Relaxed structures from a DFT study of O3 adsorbed on Ru(0001) precovered with 4.9 C2H5 per nm²

They can include metastable forms and reference structures, such as a clean host or a free molecule. Learned potentials proposed many of the starting structures, and made any amorphous part.

A slab (C10H25O3Ru64), relaxed in rev-vdW-DF2 with the first 32 atoms held:
102
Lattice="10.8425 0 0 -5.4212 9.3898 0 0 0 25" pbc="T T F"
Ru 0 1.565 6
Ru 2.711 1.565 6
Ru 5.421 1.565 6
Ru 8.132 1.565 6
Ru -1.355 3.912 6
Ru 1.355 3.912 6
Ru 4.066 3.912 6
Ru 6.777 3.912 6
Ru -2.711 6.26 6
Ru 0 6.26 6
Ru 2.711 6.26 6
Ru 5.421 6.26 6
Ru -4.066 8.607 6
Ru -1.355 8.607 6
Ru 1.355 8.607 6
Ru 4.066 8.607 6
Ru 1.355 0.783 8.138
Ru 4.066 0.783 8.138
Ru 6.777 0.783 8.138
Ru 9.487 0.783 8.138
Ru 0 3.13 8.138
Ru 2.711 3.13 8.138
Ru 5.421 3.13 8.138
Ru 8.132 3.13 8.138
Ru -1.355 5.477 8.138
Ru 1.355 5.477 8.138
Ru 4.066 5.477 8.138
Ru 6.777 5.477 8.138
Ru -2.711 7.825 8.138
Ru 0 7.825 8.138
Ru 2.711 7.825 8.138
Ru 5.421 7.825 8.138
Ru 2.712 1.574 10.233
Ru -1.369 8.614 10.243
Ru 0.015 1.558 10.269
Ru 5.408 1.573 10.276
Ru 8.139 1.564 10.283
Ru -1.353 3.902 10.268
Ru 1.367 3.914 10.292
Ru 4.06 3.905 10.273
Ru 6.79 3.889 10.293
Ru 5.416 6.247 10.269
Ru -2.693 6.269 10.26
Ru 0.006 6.251 10.27
Ru 2.703 6.258 10.267
Ru -4.048 8.611 10.261
Ru 1.377 8.582 10.26
Ru 4.051 8.597 10.26
Ru 4.092 0.692 12.346
Ru 6.741 0.764 12.3
Ru 9.536 0.781 12.331
Ru 0.011 3.111 12.325
Ru -1.372 5.456 12.312
Ru 6.827 5.515 12.314
Ru -0.029 7.834 12.3
Ru 5.39 7.795 12.271
Ru 1.32 0.79 12.365
Ru 2.631 3.061 12.377
Ru 5.478 3.105 12.405
Ru 8.065 3.12 12.397
Ru 1.328 5.464 12.437
Ru 4.057 5.534 12.359
Ru -2.733 7.767 12.369
Ru 2.753 7.796 12.393
O 4.011 3.912 13.512
C 5.223 0.066 14.078
H 6.291 0.464 14.223
H 9.931 0.662 14.24
C 0.238 0.785 14.237
H -0.033 8.331 14.243
H 6.82 6.125 14.293
C -3.145 6.854 14.286
H 6.085 2.869 14.394
C 7.166 3.203 14.381
O 1.148 5.377 14.354
H -1.468 5.398 14.505
H 0.133 2.961 14.591
C 2.815 7.836 14.553
H 7.107 4.255 14.69
H 2.863 8.896 14.845
H -4.876 9.264 14.776
H 1.841 7.449 14.884
H 4.933 7.378 14.895
H -3.584 7.691 14.858
C 0.526 2.029 15.068
H 3.845 5.974 15.064
C -1.991 6.219 15.059
H 1.602 2.188 15.207
O 1.789 4.646 15.231
C 3.931 7.06 15.236
C 4.447 0.548 15.32
H 7.975 1.359 15.291
H 4.308 1.639 15.302
H -1.218 6.951 15.327
H 3.449 0.089 15.353
C 7.86 2.43 15.504
H 8.862 2.842 15.683
H -2.338 5.737 15.992
H 0.048 1.986 16.064
H 4.984 0.284 16.249
H 3.905 7.211 16.333
H 7.29 2.522 16.446

A slab (C10H25O3Ru64), relaxed in rev-vdW-DF2 with the first 32 atoms held:
102
Lattice="10.8425 0 0 -5.4212 9.3898 0 0 0 25" pbc="T T F"
Ru 0 1.565 6
Ru 2.711 1.565 6
Ru 5.421 1.565 6
Ru 8.132 1.565 6
Ru -1.355 3.912 6
Ru 1.355 3.912 6
Ru 4.066 3.912 6
Ru 6.777 3.912 6
Ru -2.711 6.26 6
Ru 0 6.26 6
Ru 2.711 6.26 6
Ru 5.421 6.26 6
Ru -4.066 8.607 6
Ru -1.355 8.607 6
Ru 1.355 8.607 6
Ru 4.066 8.607 6
Ru 1.355 0.783 8.138
Ru 4.066 0.783 8.138
Ru 6.777 0.783 8.138
Ru 9.487 0.783 8.138
Ru 0 3.13 8.138
Ru 2.711 3.13 8.138
Ru 5.421 3.13 8.138
Ru 8.132 3.13 8.138
Ru -1.355 5.477 8.138
Ru 1.355 5.477 8.138
Ru 4.066 5.477 8.138
Ru 6.777 5.477 8.138
Ru -2.711 7.825 8.138
Ru 0 7.825 8.138
Ru 2.711 7.825 8.138
Ru 5.421 7.825 8.138
Ru -1.358 3.924 10.247
Ru 1.355 3.891 10.237
Ru 0.016 1.548 10.264
Ru 5.444 1.546 10.263
Ru 8.137 1.547 10.269
Ru 2.695 1.564 10.266
Ru 4.06 3.917 10.26
Ru 6.788 3.902 10.252
Ru -2.7 6.248 10.268
Ru 5.43 6.241 10.264
Ru -0.012 6.258 10.253
Ru 2.729 6.263 10.258
Ru -4.057 8.629 10.272
Ru -1.352 8.601 10.309
Ru 1.377 8.616 10.276
Ru 4.065 8.633 10.277
Ru 4.077 0.804 12.309
Ru 0.006 3.146 12.305
Ru 2.79 3.13 12.341
Ru 5.4 3.149 12.306
Ru 8.143 3.163 12.313
Ru 1.384 5.472 12.289
Ru 4.072 5.476 12.303
Ru -2.698 7.759 12.334
Ru 0.014 7.801 12.332
Ru 5.419 7.766 12.316
Ru 9.469 0.73 12.431
Ru 6.78 0.8 12.399
Ru -1.342 5.411 12.372
Ru 6.766 5.535 12.352
Ru 2.652 7.74 12.372
Ru 1.39 0.777 12.485
C 3.892 2.546 14.08
C -1.259 4.067 14.077
H 1.24 5.777 14.107
C 1.599 6.898 14.095
C 6.63 6.854 14.098
O 1.572 0.627 14.208
H 4.003 1.42 14.238
H 4.97 2.934 14.204
H -0.445 3.243 14.182
H 8.628 3.447 14.223
H 5.829 7.683 14.221
O 9.632 0.781 14.337
H 0.615 7.431 14.326
H -3.27 7.453 14.331
C 6.658 0.743 14.574
H 5.644 0.36 14.778
H 1.931 9.315 14.785
O 4.507 9.183 15.147
H 5.358 5.497 15.231
H 6.51 2.842 15.297
C 3.168 3.03 15.348
H 3.049 4.121 15.342
C 6.358 5.948 15.313
H 3.302 6.25 15.269
H 2.176 2.562 15.408
C -1.095 4.855 15.394
H 7.079 5.126 15.392
H -1.654 5.8 15.39
C 2.434 6.913 15.386
C 6.991 1.881 15.536
H 8.076 2.048 15.581
H -0.035 5.096 15.555
H 2.836 7.908 15.618
H 6.395 6.535 16.248
H 1.839 6.563 16.249
H 3.736 2.747 16.252
H -1.431 4.255 16.258
H 6.67 1.608 16.559

A slab (C10H25O3Ru64), relaxed in rev-vdW-DF2 with the first 32 atoms held:
102
Lattice="10.8425 0 0 -5.4212 9.3898 0 0 0 25" pbc="T T F"
Ru 0 1.565 6
Ru 2.711 1.565 6
Ru 5.421 1.565 6
Ru 8.132 1.565 6
Ru -1.355 3.912 6
Ru 1.355 3.912 6
Ru 4.066 3.912 6
Ru 6.777 3.912 6
Ru -2.711 6.26 6
Ru 0 6.26 6
Ru 2.711 6.26 6
Ru 5.421 6.26 6
Ru -4.066 8.607 6
Ru -1.355 8.607 6
Ru 1.355 8.607 6
Ru 4.066 8.607 6
Ru 1.355 0.783 8.138
Ru 4.066 0.783 8.138
Ru 6.777 0.783 8.138
Ru 9.487 0.783 8.138
Ru 0 3.13 8.138
Ru 2.711 3.13 8.138
Ru 5.421 3.13 8.138
Ru 8.132 3.13 8.138
Ru -1.355 5.477 8.138
Ru 1.355 5.477 8.138
Ru 4.066 5.477 8.138
Ru 6.777 5.477 8.138
Ru -2.711 7.825 8.138
Ru 0 7.825 8.138
Ru 2.711 7.825 8.138
Ru 5.421 7.825 8.138
Ru 1.372 3.904 10.247
Ru -0.018 1.558 10.257
Ru 2.74 1.565 10.265
Ru 5.427 1.554 10.287
Ru 8.136 1.555 10.251
Ru -1.353 3.913 10.276
Ru 4.06 3.926 10.251
Ru 6.79 3.891 10.264
Ru -0.001 6.242 10.272
Ru 2.706 6.247 10.254
Ru -2.691 6.265 10.271
Ru 5.409 6.263 10.267
Ru -4.045 8.58 10.27
Ru -1.358 8.614 10.25
Ru 1.365 8.621 10.276
Ru 4.071 8.596 10.311
Ru 1.354 0.814 12.288
Ru 4.069 0.775 12.317
Ru 9.472 0.769 12.348
Ru 5.36 3.125 12.328
Ru 8.143 3.139 12.348
Ru 0.025 3.184 12.326
Ru -1.369 5.452 12.322
Ru 6.765 5.454 12.296
Ru -0.012 7.802 12.325
Ru 2.719 7.774 12.341
Ru 6.775 0.799 12.438
Ru 2.647 3.076 12.365
Ru 4.13 5.445 12.373
Ru 1.335 5.545 12.368
Ru -2.746 7.83 12.387
Ru 5.453 7.842 12.353
C 8.175 1.593 13.998
H 1.044 1.267 14.131
C 1.489 2.339 14.059
C 5.288 4.82 14.088
C 1.212 6.843 14.096
H 6.412 5.085 14.167
H 0.385 7.663 14.188
H 9.19 1.128 14.306
H 8.336 2.7 14.28
H 0.528 2.921 14.307
H 5.327 3.679 14.262
H 2.161 7.444 14.321
H 6.198 0.538 14.361
H 6.124 7.735 14.379
C -3.591 7.909 14.361
H -3.509 8.947 14.717
C 7.098 1 14.902
H -2.863 5.948 15.11
H 3.176 1.666 15.251
C 2.359 2.402 15.326
H -0.078 5.528 15.267
C 0.928 5.967 15.332
H 1.636 5.135 15.412
C 4.704 5.412 15.383
H 4.78 6.508 15.38
C -2.933 7.005 15.408
H 7.509 0.19 15.521
H 6.641 1.772 15.537
H 2.817 3.387 15.465
H 3.643 5.162 15.492
H -1.903 7.351 15.588
O 10.361 0.542 15.874
H 1.754 2.169 16.218
O -0.991 2.712 16.177
H 5.239 5.035 16.272
H 0.99 6.557 16.264
H -3.473 7.06 16.371
O 9.874 1.488 16.692

A slab (C10H25O3Ru64), relaxed in rev-vdW-DF2 with the first 32 atoms held:
102
Lattice="10.8425 0 0 -5.4212 9.3898 0 0 0 25" pbc="T T F"
Ru 0 1.565 6
Ru 2.711 1.565 6
Ru 5.421 1.565 6
Ru 8.132 1.565 6
Ru -1.355 3.912 6
Ru 1.355 3.912 6
Ru 4.066 3.912 6
Ru 6.776 3.912 6
Ru -2.711 6.26 6
Ru 0 6.26 6
Ru 2.711 6.26 6
Ru 5.421 6.26 6
Ru -4.066 8.607 6
Ru -1.355 8.607 6
Ru 1.355 8.607 6
Ru 4.066 8.607 6
Ru 1.355 0.782 8.138
Ru 4.066 0.782 8.138
Ru 6.776 0.782 8.138
Ru 9.487 0.782 8.138
Ru 0 3.13 8.138
Ru 2.711 3.13 8.138
Ru 5.421 3.13 8.138
Ru 8.132 3.13 8.138
Ru -1.355 5.477 8.138
Ru 1.355 5.477 8.138
Ru 4.066 5.477 8.138
Ru 6.776 5.477 8.138
Ru -2.711 7.825 8.138
Ru 0 7.825 8.138
Ru 2.711 7.825 8.138
Ru 5.421 7.825 8.138
Ru -0.007 1.573 10.239
Ru 1.372 3.911 10.24
Ru 0.014 6.255 10.248
Ru 8.118 1.543 10.255
Ru 2.719 1.568 10.265
Ru 5.442 1.551 10.287
Ru -1.346 3.914 10.269
Ru 4.059 3.928 10.273
Ru 6.788 3.911 10.275
Ru 2.712 6.243 10.254
Ru -2.695 6.269 10.272
Ru 5.411 6.253 10.264
Ru -4.04 8.594 10.272
Ru -1.35 8.611 10.273
Ru 1.36 8.611 10.252
Ru 4.058 8.597 10.3
Ru 1.293 0.811 12.309
Ru 4.054 0.789 12.339
Ru 9.513 0.783 12.333
Ru 0.006 3.139 12.337
Ru 5.369 3.102 12.301
Ru -1.369 5.488 12.347
Ru 1.333 5.538 12.349
Ru -0.006 7.783 12.324
Ru 2.7 7.801 12.331
Ru 5.467 7.811 12.327
Ru 6.831 0.847 12.377
Ru 2.73 3.095 12.373
Ru 8.132 3.118 12.405
Ru 4.137 5.466 12.377
Ru 6.785 5.471 12.379
Ru -2.752 7.863 12.383
O -2.615 4.712 13.686
O -0.104 1.038 14.009
C 1.107 6.762 14.124
O -0.242 2.509 14.195
H 0.326 7.629 14.191
H 3.87 0.661 14.312
C 5.043 5.177 14.335
H 6.061 7.807 14.327
C -3.668 8.068 14.323
C 7.172 1.693 14.356
H 8.069 2.361 14.438
H 6.123 5.45 14.418
H 2.054 7.302 14.408
C 2.782 2.669 14.495
H 6.327 2.341 14.647
H 5.034 4.098 14.59
H -3.689 9.133 14.599
H 1.732 2.5 14.757
H 3.085 3.622 14.947
C 3.663 1.542 15.013
H -0.349 5.503 15.152
H 2.836 9.386 15.216
H 4.651 1.879 15.348
C 0.687 5.844 15.29
H -2.917 6.211 15.266
H 4.327 7.038 15.265
C 7.37 0.611 15.425
H 1.312 4.944 15.352
C 4.335 5.953 15.454
C -2.999 7.288 15.457
H 1.074 9.337 15.498
H 3.292 5.633 15.572
H -1.976 7.669 15.61
H 3.184 1.007 15.854
H 0.754 6.38 16.255
H 7.518 1.08 16.415
H 4.845 5.785 16.42
H -3.55 7.436 16.404

A slab (C10H25O3Ru64, net moment 0.7 μB), relaxed in rev-vdW-DF2 with the first 32 atoms held:
102
Lattice="10.8425 0 0 -5.4212 9.3898 0 0 0 25" pbc="T T F"
Ru 0 1.565 6
Ru 2.711 1.565 6
Ru 5.421 1.565 6
Ru 8.132 1.565 6
Ru -1.355 3.912 6
Ru 1.355 3.912 6
Ru 4.066 3.912 6
Ru 6.777 3.912 6
Ru -2.711 6.26 6
Ru 0 6.26 6
Ru 2.711 6.26 6
Ru 5.421 6.26 6
Ru -4.066 8.607 6
Ru -1.355 8.607 6
Ru 1.355 8.607 6
Ru 4.066 8.607 6
Ru 1.355 0.783 8.138
Ru 4.066 0.783 8.138
Ru 6.777 0.783 8.138
Ru 9.487 0.783 8.138
Ru 0 3.13 8.138
Ru 2.711 3.13 8.138
Ru 5.421 3.13 8.138
Ru 8.132 3.13 8.138
Ru -1.355 5.477 8.138
Ru 1.355 5.477 8.138
Ru 4.066 5.477 8.138
Ru 6.777 5.477 8.138
Ru -2.711 7.825 8.138
Ru 0 7.825 8.138
Ru 2.711 7.825 8.138
Ru 5.421 7.825 8.138
Ru 1.372 3.904 10.247
Ru -0.018 1.558 10.258
Ru 2.74 1.565 10.266
Ru 5.427 1.554 10.287
Ru 8.136 1.554 10.251
Ru -1.352 3.914 10.276
Ru 4.06 3.926 10.251
Ru 6.79 3.891 10.263
Ru -0.001 6.242 10.272
Ru 2.706 6.247 10.255
Ru -2.691 6.265 10.271
Ru 5.409 6.263 10.267
Ru -4.045 8.579 10.27
Ru -1.358 8.614 10.25
Ru 1.364 8.621 10.276
Ru 4.071 8.596 10.312
Ru 1.354 0.815 12.289
Ru 4.069 0.775 12.318
Ru 9.473 0.769 12.346
Ru 5.36 3.126 12.328
Ru 8.142 3.14 12.346
Ru 0.027 3.184 12.327
Ru -1.368 5.451 12.322
Ru 6.765 5.454 12.296
Ru -0.011 7.802 12.326
Ru 2.718 7.773 12.342
Ru 6.773 0.798 12.441
Ru 2.647 3.076 12.364
Ru 4.131 5.445 12.373
Ru 1.335 5.545 12.368
Ru -2.746 7.831 12.387
Ru 5.454 7.842 12.354
C 8.172 1.591 13.989
H 1.039 1.265 14.132
C 1.486 2.337 14.056
C 5.29 4.82 14.087
C 1.213 6.844 14.095
H 6.414 5.084 14.166
H 0.384 7.662 14.188
H 9.188 1.137 14.315
H 8.334 2.701 14.269
H 0.525 2.917 14.312
H 5.328 3.678 14.261
H 2.162 7.447 14.319
H 6.192 0.539 14.354
H 6.122 7.736 14.378
C -3.592 7.91 14.361
H -3.511 8.947 14.718
C 7.095 1.003 14.894
H -2.865 5.947 15.109
H 3.181 1.666 15.239
C 2.363 2.4 15.319
H -0.07 5.522 15.269
C 0.933 5.968 15.332
H 1.645 5.138 15.412
C 4.708 5.411 15.384
H 4.782 6.507 15.38
C -2.934 7.005 15.406
H 7.506 0.194 15.514
H 6.637 1.777 15.527
H 2.82 3.386 15.455
H 3.647 5.159 15.495
H -1.903 7.349 15.586
O 10.341 0.654 15.862
O -0.964 2.857 16.087
H 1.764 2.167 16.214
H 5.246 5.035 16.271
H 0.993 6.559 16.263
H -3.473 7.06 16.369
O -0.884 1.663 16.675

A slab (C10H25Ru64), relaxed in rev-vdW-DF2 with the first 32 atoms held:
99
Lattice="10.8425 0 0 -5.4212 9.3898 0 0 0 25" pbc="T T F"
Ru 0 1.565 6
Ru 2.711 1.565 6
Ru 5.421 1.565 6
Ru 8.132 1.565 6
Ru -1.355 3.912 6
Ru 1.355 3.912 6
Ru 4.066 3.912 6
Ru 6.777 3.912 6
Ru -2.711 6.26 6
Ru 0 6.26 6
Ru 2.711 6.26 6
Ru 5.421 6.26 6
Ru -4.066 8.607 6
Ru -1.355 8.607 6
Ru 1.355 8.607 6
Ru 4.066 8.607 6
Ru 1.355 0.783 8.138
Ru 4.066 0.783 8.138
Ru 6.777 0.783 8.138
Ru 9.487 0.783 8.138
Ru 0 3.13 8.138
Ru 2.711 3.13 8.138
Ru 5.421 3.13 8.138
Ru 8.132 3.13 8.138
Ru -1.355 5.477 8.138
Ru 1.355 5.477 8.138
Ru 4.066 5.477 8.138
Ru 6.777 5.477 8.138
Ru -2.711 7.825 8.138
Ru 0 7.825 8.138
Ru 2.711 7.825 8.138
Ru 5.421 7.825 8.138
Ru 8.126 1.552 10.246
Ru -0.014 1.559 10.266
Ru 2.734 1.567 10.264
Ru 5.423 1.554 10.276
Ru -1.349 3.915 10.283
Ru 1.372 3.904 10.252
Ru 4.059 3.929 10.252
Ru 6.79 3.899 10.265
Ru 0.003 6.242 10.269
Ru 2.709 6.243 10.252
Ru -2.688 6.266 10.269
Ru 5.413 6.264 10.267
Ru -4.046 8.583 10.274
Ru -1.361 8.614 10.26
Ru 1.361 8.62 10.261
Ru 4.077 8.598 10.305
Ru 1.366 0.801 12.299
Ru 4.098 0.781 12.322
Ru 5.368 3.116 12.325
Ru 8.137 3.118 12.341
Ru 0.016 3.188 12.332
Ru -1.356 5.462 12.325
Ru 6.768 5.47 12.302
Ru 0.002 7.82 12.328
Ru 2.722 7.779 12.336
Ru 5.434 7.841 12.336
Ru 6.798 0.814 12.383
Ru 9.459 0.765 12.353
Ru 2.652 3.073 12.37
Ru 4.139 5.449 12.379
Ru 1.338 5.549 12.368
Ru -2.732 7.828 12.388
C 7.989 1.513 14.066
C 1.542 2.333 14.095
C 5.33 4.849 14.095
C 1.254 6.879 14.087
H 9.06 1.079 14.229
H 1.13 1.248 14.15
H 8.188 2.656 14.206
H 6.463 5.105 14.16
H 0.436 7.703 14.198
H 0.584 2.92 14.319
H 5.36 3.716 14.28
H 2.21 7.486 14.288
C -3.308 7.896 14.467
H -4.411 7.727 14.552
H -3.159 8.937 14.798
H -2.549 5.918 15.082
H 3.271 1.715 15.258
H 0.043 5.527 15.288
C 1.032 6.004 15.334
H 4.835 6.566 15.348
H 7.136 0.043 15.444
C 7.254 1.133 15.367
H 6.25 1.58 15.386
C 2.426 2.416 15.352
H 1.778 5.204 15.393
C 4.782 5.468 15.392
C -2.564 6.966 15.425
H 2.849 3.417 15.489
H 3.732 5.201 15.549
H -1.516 7.287 15.527
H 7.809 1.479 16.258
H 1.86 2.155 16.265
H 5.356 5.131 16.274
H 1.089 6.598 16.264
H -3.015 6.985 16.436
